First-principles data

Q: What does r2SCAN meta-GGA give for ordered Cs<sub>0.5</sub>Rb<sub>0.5</sub>InO<sub>2</sub> [I-4]?
A: The direction-averaged hole mass m<sub>h</sub> (harmonic mean) is 2.255 m_0 and the maximum zone-centre phonon frequency ω<sub>max</sub> of the modelled cell is 675.1 cm⁻¹.